formula  space group  method  remark  result
BaCl₂(100) on PbCl₂(100), coincidence cell 2  -  r²SCAN+rVV10  -  separation work 0.816 J m⁻²; shortest interatomic distance across the interface 3.07 Å; interface dipole Δ -0.529 eV
PdInSn  Fmmm  r²SCAN+rVV10  -  adhesion energy per unit area on GaN(101̄0) at the r²SCAN+rVV10 level 1.19 J m⁻²; wetting ratio Wad/2γ with GaN(101̄0) (r²SCAN+rVV10) 0.64
β-Ga₂O₃/β-AlGaO₃ heterojunction on β-Al₀.₅Ga₁.₅O₃(2̄01)  -  a dielectric-dependent hybrid with spin–orbit coupling  this method failed a lab check: barrier for holes  ΔEv (β-Ga₂O₃ relative to β-AlGaO₃) 0.196 eV
InAs(110) on PbSe(110)  -  r²SCAN+rVV10  -  separation work 0.915 J m⁻²; shortest interatomic distance across the interface 2.71 Å; interface dipole Δ 0.370 eV
CoAl(110)/SrO-ended SrTiO₃(001) interface  -  r²SCAN+rVV10  this method failed a lab check: a work of adhesion's change between two substrates  ideal work of separation (W_sep) 0.880 J m⁻²; work of adhesion Wad (at most 2γ_metal) 0.882 J m⁻²; contact angle (CA) 132 deg
YF₃(010) on SiC(110) [F4̄3m]  -  r²SCAN+rVV10  -  separation work 1.54 J m⁻²; shortest interatomic distance across the interface 1.76 Å; interface dipole Δ -1.44 eV
Ni₃Sn₄(001) on BaSnO₃(100)  -  r²SCAN+rVV10  -  shortest interatomic distance across the interface 2.06 Å; interface dipole Δ 0.541 eV
Au(100) on ScN(100)  -  r²SCAN+rVV10  -  shortest interatomic distance across the interface 2.33 Å; interface dipole Δ 1.60 eV